Computed values

HSE06 on r²SCAN geometries predicts that an O atom (bonded to 2 In and 2 Zn at 2.06 to 2.14 Å) in amorphous oxide with a metal composition of In:Ga:Zn = 5:1:6 (quenched structure 1, no defects) (remark: such values missed their lab check; a learned potential made the glass) has a quadrupole coupling C_Q of ¹⁷O of -2.96 MHz.
transition-state theory on ωB97M-V//r²SCAN+rVV10 gives the reaction PH3 → PH2* + H* (with the H going to the surface's N, opening one of the surface's Si-N bonds) on amorphous Si3N4 with 4.3 NH2 and 4.3 NH per nm² (1.16 nm² cell, gas at 10 Pa) (remark: r2SCAN+rVV10 missed its lab check on sticking probabilities; an unconfirmed saddle; its edge-sharing tetrahedra may be unusually reactive; one patch of a glass that a learned potential made; the product can fall back, so it assumes a further step that takes 1 s; the saddle may be that of another motion; the slab has a lower form; with estimated vibrations) a log10 of the net rate per site in s⁻¹, ignoring competing reactions (150 °C) of -13.9, a log10 of the net rate per site in s⁻¹, ignoring competing reactions (250 °C) of -13.4, a log10 of the net rate per site in s⁻¹, ignoring competing reactions (350 °C) of -13.1 and a log10 of the net rate per site in s⁻¹, ignoring competing reactions (450 °C) of -12.8.
r²SCAN+rVV10 predicts that diethyl sulfide adsorbed on clean Cu(111) (0.88 nm² surface unit cell) has a shortest distance from the molecule's S to the surface's Cu of 2.30 Å and a net Bader charge of the adsorbed molecule of 0.04 e.
HSE06 hybrid DFT gives Cl on O's site in a stack of amorphous Al2O3 between Mo(110) electrodes with 6.2 more O per nm² (8.7 Å from the electrode's outer plane at interface 1, in the amorphous Al2O3, at a site bonded to 3 Al, 8.9×10¹³ per cm²) (remark: one site in one model; includes a wider rearrangement of the stack; a lone defect's would differ; not checked against measurements) a formation energy at the electrode's Fermi level (against Cl2 molecules and O2 molecules) of 4.21 eV.